We ran PBE0-D3(BJ)//ωB97X-D3(BJ) on gaseous MgCp(iPr) (name: (cyclopentadienyl)(isopropyl)magnesium) (remark: not checked against measurements) and found that its vertical ionization energy is 7.86 eV and its IP_ad is 7.10 eV. When gaseous VCl3(NEt2) (name: trichloro(diethylamido)vanadium) is calculated with r2SCAN-D4//ωB97X-D3(BJ) (remark: not checked against measurements), the vertical ionization energy is 7.86 eV, the VEA is 1.92 eV, the adiabatic electron affinity EA_ad is 2.45 eV and the first VDE of the corresponding monoanion is 2.74 eV. When gaseous PMe2(SiMe3) (name: dimethyl(trimethylsilyl)phosphine) is calculated with PBE0-D3(BJ)//ωB97X-D3(BJ) (remark: not checked against measurements), the vertical ionization energy is 7.86 eV and the IP_ad is 7.10 eV. When gaseous SePhCl (name: chloro(phenyl)selenium) is calculated with B2GP-PLYP-D3(BJ)//ωB97X-D3(BJ) (remark: not checked against measurements), the vertical ionization energy is 8.59 eV, the IP_ad is 8.16 eV, the VEA is 0.50 eV, the adiabatic electron affinity EA_ad is 1.73 eV and the first VDE of the corresponding monoanion is 3.09 eV. When gaseous GaCpMe2 (name: (cyclopentadienyl)dimethylgallium) is calculated with CCSD(T)//ωB97X-D3(BJ) (remark: not checked against measurements), the vertical ionization energy is 8.37 eV, the IP_ad is 7.84 eV, the adiabatic electron affinity EA_ad is 0.16 eV and the first VDE of the corresponding monoanion is 1.20 eV. When gaseous PtCl2(PMe3) (name: dichloro(trimethylphosphine)platinum) is calculated with ωB97M-V//ωB97X-D3(BJ) (remark: not checked against measurements), the vertical ionization energy is 8.38 eV, the IP_ad is 8.14 eV, the VEA is 1.10 eV, the adiabatic electron affinity EA_ad is 1.66 eV and the first VDE of the corresponding monoanion is 2.83 eV. We ran CCSD(T)//ωB97X-D3(BJ) on gaseous ZnCl2(SMe2) (name: dichloro(dimethyl sulfide)zinc) (remark: not checked against measurements) and found that its vertical ionization energy is 10.08 eV, its adiabatic ionisation potential (AIP) for forming the cation as weakly bound fragments is 9.05 eV, its adiabatic electron affinity EA_ad is 0.62 eV and its first VDE of the corresponding monoanion is 1.86 eV. We ran CCSD(T)//ωB97X-D3(BJ) on gaseous SnHEt3 (name: triethylhydridotin) (remark: not checked against measurements) and found that its vertical ionization energy is 9.15 eV and its IP_ad is 8.31 eV. When gaseous Hf(NMe2)3(NSi2H6) (name: tris(dimethylamido)(disilylamido)hafnium) is calculated with PBE0-D3(BJ)//ωB97X-D3(BJ) (remark: not checked against measurements), the vertical ionization energy is 7.52 eV and the adiabatic ionization energy (rearranged cation) is 6.96 eV. When gaseous YPhCl2 (name: dichloro(phenyl)yttrium) is calculated with CCSD(T)//ωB97X-D3(BJ) (remark: not checked against measurements), the vertical ionization energy is 9.30 eV, the adiabatic ionization energy (rearranged cation) is 7.81 eV, the VEA is 0.94 eV, the AEA with rearrangement upon electron attachment is 1.31 eV and the E(neutral) − E(anion) at the rearranged anion geometry is 1.51 eV. We ran r2SCAN-D4//ωB97X-D3(BJ) on gaseous RhOI2 (name: diiodooxorhodium) (remark: not checked against measurements; this method's vertical and adiabatic electronic energies are in an impossible order, so at least one is poor) and found that its vertical ionization energy is 8.82 eV and its adiabatic ionization energy (rearranged cation) is 9.81 eV. We ran r2SCAN-D4//ωB97X-D3(BJ) on gaseous Mg(EtCp)(NH2) (name: amido(ethylcyclopentadienyl)magnesium) (remark: not checked against measurements) and found that its vertical ionization energy is 7.55 eV and its IP_ad is 7.61 eV. When gaseous TaCl5(PH3) (name: pentachloro(phosphine)tantalum) is calculated with CCSD(T)//ωB97X-D3(BJ) (remark: not checked against measurements), the vertical ionization energy is 10.59 eV, the VEA is 2.06 eV, the adiabatic electron affinity EA_ad is 2.42 eV and the first VDE of the corresponding monoanion is 2.73 eV. We ran CCSD(T)//ωB97X-D3(BJ) on gaseous TaF5(AsH3) (name: (arsine)pentafluorotantalum) (remark: not checked against measurements) and found that its vertical ionization energy is 11.82 eV, its adiabatic ionisation potential (AIP) for forming the cation as weakly bound fragments is 9.66 eV, its VEA is 0.08 eV, its adiabatic electron affinity EA_ad is 0.83 eV and its first VDE of the corresponding monoanion is 1.61 eV. When gaseous RuO2I (name: iododioxoruthenium) is calculated with B2GP-PLYP-D3(BJ)//ωB97X-D3(BJ) (remark: not checked against measurements; this method's vertical and adiabatic electronic energies are in an impossible order, so at least one is poor), the vertical ionization energy is 9.60 eV. We ran B2GP-PLYP-D3(BJ)//ωB97X-D3(BJ) on gaseous SeMe(NEt2) (name: (diethylamido)(methyl)selenium) (remark: not checked against measurements) and found that its vertical ionization energy is 8.14 eV, its EA (adiabatic, anion made up of loosely associated fragments) is 0.09 eV and its negative-ion vertical detachment energy (ion made up of loosely held fragments) is 2.15 eV. We ran B2GP-PLYP-D3(BJ)//ωB97X-D3(BJ) on gaseous MnCp(CO)2(PF3) (name: dicarbonyl(cyclopentadienyl)(trifluorophosphine)manganese) (remark: not checked against measurements; the double hybrid and the other functionals disagree) and found that its vertical ionization energy is 8.83 eV and its IP_ad is 8.73 eV. When gaseous Pt(OH)(Me-amd) (name: (N,N'-dimethylacetamidinato)(hydroxo)platinum) is calculated with ωB97M-V//ωB97X-D3(BJ) (remark: not checked against measurements), the vertical ionization energy is 7.76 eV, the IP_ad is 7.44 eV, the VEA is 0.01 eV and the AEA with rearrangement upon electron attachment is 1.73 eV. When gaseous AsH(NEt2)2 (name: bis(diethylamino)arsine) is calculated with r2SCAN-D4//ωB97X-D3(BJ) (remark: not checked against measurements), the vertical ionization energy is 7.07 eV and the IP_ad is 6.81 eV. We ran r2SCAN-D4//ωB97X-D3(BJ) on gaseous Ti(NCO)4 (name: tetrakis(isocyanato)titanium) (remark: not checked against measurements; this method's vertical and adiabatic electronic energies are in an impossible order, so at least one is poor) and found that its vertical ionization energy is 10.13 eV and its IP_ad is 10.25 eV. When gaseous GaCl3(OMe2) (name: trichloro(dimethyl ether)gallium) is calculated with CCSD(T)//ωB97X-D3(BJ) (remark: not checked against measurements), the vertical ionization energy is 11.17 eV, the IP_ad is 10.29 eV, the EA (adiabatic, anion made up of loosely associated fragments) is 1.01 eV and the negative-ion vertical detachment energy (ion made up of loosely held fragments) is 3.41 eV. When gaseous CuCp(OH2) (name: aqua(cyclopentadienyl)copper) is calculated with CCSD(T)//ωB97X-D3(BJ) (remark: not checked against measurements), the vertical ionization energy is 7.11 eV, the adiabatic ionization energy (rearranged cation) is 6.96 eV and the negative-ion vertical detachment energy (ion made up of loosely held fragments) is 1.57 eV. We ran PBE0-D3(BJ)//ωB97X-D3(BJ) on gaseous RhCp(vtms)(CO) (name: carbonyl(cyclopentadienyl)(vinyltrimethylsilane)rhodium) (remark: not checked against measurements) and found that its vertical ionization energy is 7.32 eV, its IP_ad is 6.80 eV, its adiabatic electron affinity EA_ad is 0.36 eV and its first VDE of the corresponding monoanion is 1.18 eV. When gaseous B(NH2)(NHtBu)2 (name: aminobis(tert-butylamino)borane) is calculated with r2SCAN-D4//ωB97X-D3(BJ) (remark: this method's mean absolute error is over its lab check's limit), the vertical ionization energy is 7.44 eV. We ran ωB97M-V//ωB97X-D3(BJ) on gaseous Nb(O)Et3 (name: triethyloxoniobium) (remark: not checked against measurements) and found that its vertical ionization energy is 9.32 eV, its adiabatic ionization energy (rearranged cation) is 7.89 eV, its VEA is 0.10 eV, its adiabatic electron affinity EA_ad is 0.74 eV and its first VDE of the corresponding monoanion is 1.19 eV. When gaseous Zr(NMe2)3(SMe) (name: tris(dimethylamido)(methanethiolato)zirconium) is calculated with r2SCAN-D4//ωB97X-D3(BJ) (remark: not checked against measurements), the vertical ionization energy is 7.10 eV, the IP_ad is 6.79 eV, the adiabatic electron affinity EA_ad is 0.03 eV and the first VDE of the corresponding monoanion is 0.47 eV. When gaseous Cr(CO)4(CNMe) (name: tetracarbonyl(methyl isocyanide)chromium) is calculated with B2GP-PLYP-D3(BJ)//ωB97X-D3(BJ) (remark: the double hybrid and the other functionals disagree; this method's vertical and adiabatic electronic energies are in an impossible order, so at least one is poor), the vertical ionization energy is 8.15 eV. We ran B2GP-PLYP-D3(BJ)//ωB97X-D3(BJ) on gaseous GaCl2(hmds) (name: (bis(trimethylsilyl)amido)dichlorogallium) and found that its vertical ionization energy is 9.05 eV. We ran PBE0-D3(BJ)//ωB97X-D3(BJ) on gaseous Co(OAc)3 (name: tris(acetato)cobalt) (remark: not checked against measurements) and found that its vertical ionization energy is 8.93 eV, its IP_ad is 8.75 eV, its VEA is 1.08 eV and its adiabatic electron affinity EA_ad is 3.25 eV. We ran CCSD(T)//ωB97X-D3(BJ) on gaseous SiH(NiPr2) (name: (diisopropylamido)hydridosilicon) (remark: not checked against measurements) and found that its vertical ionization energy is 8.20 eV and its IP_ad is 7.76 eV. We ran r2SCAN-D4//ωB97X-D3(BJ) on gaseous VPhCl3 (name: trichloro(phenyl)vanadium) (remark: not checked against measurements) and found that its vertical ionization energy is 7.96 eV, its IP_ad is 7.85 eV, its VEA is 2.69 eV, its adiabatic electron affinity EA_ad is 3.10 eV and its first VDE of the corresponding monoanion is 3.39 eV. We ran ωB97M-V//ωB97X-D3(BJ) on gaseous TiCl3(Me-amd) (name: trichloro(N,N'-dimethylacetamidinato)titanium) (remark: not checked against measurements) and found that its vertical ionization energy is 8.76 eV, its IP_ad is 8.19 eV, its VEA is 1.77 eV, its adiabatic electron affinity EA_ad is 2.35 eV and its first VDE of the corresponding monoanion is 2.82 eV.